WSSe, two-dimensional crystal, under an in-plane biaxial strain of +2% / r²SCAN (remark: doubtful) / electron affinity (EA) 4.52 eV
Ge2MoCrTe6, two-dimensional crystal, under an in-plane biaxial strain of -1% / LDA / calculated E_g 0.00 eV
Pt4Pd3NiSi8 in No. 6, (001) plane strained biaxially by +1% / MACE-MPA-0 (machine-learned potential) / cell volume per atom 14.9 Å³/atom
Ruddlesden-Popper Sr2SnO4 in No. 139 / CHGNet 0.3.0 (machine-learned potential) (remark: without LO-TO splitting) / maximum zone-center phonon frequency (no LO-TO splitting) 613 1/cm